Calculated properties

| crystal | space group | method | conduction-band effective mass [m0] |
|---|---|---|---|
| MgAsS<sub>2</sub>Br | #12 | r²SCAN+rVV10 | 0.46 |
| C<sub>15</sub>H<sub>13</sub>FO<sub>2</sub> | #2 | r²SCAN+rVV10 | 18.00 |
| Ba<sub>2</sub>LaBiO<sub>6</sub> | #148 | r²SCAN | 0.57 |
| NaCrVCl<sub>6</sub> | #163 | r²SCAN+U | 17.00 |
| Nb<sub>3</sub>SeI<sub>3</sub>Br<sub>3</sub>Cl | #156 | r²SCAN+rVV10 | 2.30 |
| C<sub>7</sub>H<sub>13</sub>NO<sub>2</sub> | #2 | r²SCAN+rVV10 | 3.10 |
| Cs<sub>3</sub>Sm<sub>3</sub>ZrS<sub>8</sub> | #166 | r²SCAN+rVV10 | 0.63 |
| KAl(BH<sub>4</sub>)<sub>4</sub> | #70 | r²SCAN | 1.40 |
| KBe<sub>2</sub>GaF<sub>8</sub> | #12 | r²SCAN | 0.76 |
| Cr<sub>4</sub>GeS<sub>8</sub> | #216 | r²SCAN | 0.44 |
| Li<sub>3</sub>TmSc<sub>2</sub>Se<sub>6</sub> | #12 | r²SCAN | 0.59 |
| Cs5AsS4Cl2 | Amm2 | r²SCAN+rVV10 | 1.60 |
| Ba<sub>2</sub>Mn(BO<sub>3</sub>)<sub>2</sub> | #166 | r²SCAN+U | 0.49 |
| NaAlTi3O8 | Cm | r²SCAN | 3.70 |
| AgCu<sub>2</sub>SbSe<sub>4</sub> | #121 | HSE06 with spin–orbit coupling | 0.07 |
| LiEr<sub>2</sub>(SO<sub>4</sub>)<sub>2</sub>F<sub>3</sub> | #60 | r²SCAN | 1.90 |
| BaCaPa<sub>2</sub>O<sub>7</sub> | #119 | r²SCAN | 24.00 |
| Na<sub>4</sub>NpO<sub>4</sub> | #12 | r²SCAN | 0.81 |
| KNiPS<sub>4</sub> | #136 | r²SCAN+rVV10 | 1.10 |
| CsIn(SO<sub>4</sub>)<sub>2</sub> | #147 | r²SCAN | 0.80 |
| N<sub>2</sub>S<sub>4</sub>O<sub>2</sub> | #2 | r²SCAN+rVV10 | 2.80 |
| K2Ag2TeO6 | C2/m | r²SCAN | 8.10 |
| Na<sub>3</sub>Ba<sub>2</sub>SrAs<sub>2</sub>P | #38 | r²SCAN+rVV10 | 0.44 |
| Cs<sub>3</sub>(NH<sub>3</sub>)<sub>4</sub>F<sub>3</sub> | #220 | r²SCAN | 0.45 |
| Li<sub>2</sub>SnGeBr<sub>6</sub> | #146 | r²SCAN+rVV10 | 1.10 |
| RbPr<sub>2</sub>CuS<sub>4</sub> | #63 | r²SCAN+rVV10 | 0.63 |
| AgSbSe2 | C2/c | r²SCAN | 0.20 |
| Ag<sub>2</sub>ZnMnO<sub>4</sub> | #10 | r²SCAN+U | 1.50 |
| scheelite cerium orthoniobate | - | r²SCAN+U | 6.40 |
| DyBr3 | C2/m | r²SCAN+rVV10 | 1.00 |
| V<sub>2</sub>O<sub>3</sub>F<sub>3</sub> | #8 | r²SCAN+U+rVV10 | 1.90 |
| BaV<sub>12</sub>S<sub>16</sub> | #8 | r²SCAN | 8.80 |